HSE12 run on La2STeH2 in #164 finished: volume = 20.2 Å^3/atom
DFT-r2SCAN run on MgZnCd2S3Se in #8 finished: static dielectric constant κ = 8.4
SOGGA run on BaMg2AgZn in #107 finished: volume = 25.1 Å^3/atom
DFT-PBEsol run on La2CrMoO8 in #5 finished: volume = 13.3 Å^3/atom
DFT-PBEsol run on ordered Hf0.5Zr0.5B in #38 (remark: without LO-TO splitting) finished: highest Γ-point phonon frequency = 637 1/cm
rVV10 run on CoSi2 in P4/mmm finished: electronic density of states near the Fermi level (within about 0.2 eV) = 0.579 states/eV per atom, average vF = 2.943 10⁵ m/s, spin polarization P close to the Fermi level = -41.21 %, maximum local spin moment = 0.227 μB
HSE12s+SOC run on Co2AlGe2 in #164 finished: electronic density of states near the Fermi level (within about 0.2 eV) = 0.247 states/eV per atom
r²SCAN+D3(BJ)+SOC run on Hf3SSe5 in #146 finished: CBM effective mass = 0.51 m_e
DFT-r2SCAN run on HgCd3Se3Te in #156 finished: volume = 30.5 Å^3/atom
DFT-r2SCAN run on ordered Ga0.5Al0.5P in #25 finished: lattice parameter along the a axis = 3.866 Å, cell parameter along the b axis = 11.60 Å, unit-cell parameter c = 5.462 Å, ρ = 3.227 g/cm3, mean nearest-neighbour distance = 2.365 Å
DFT-PBEsol run on AlGa3N3Sb in #8 (remark: without LO-TO splitting) finished: highest Γ-point phonon frequency = 860 1/cm
DFT-PBEsol run on Ba2N2F in C2/c finished: lowest Γ-point phonon frequency excluding acoustic modes (imaginary reported as negative) = 66.61 1/cm